DFT results

Within r2SCAN, HfZrV10 (C2/m) is found to have a Hf-site bond length averaged over the 14 nearest neighbours of 2.912 Å.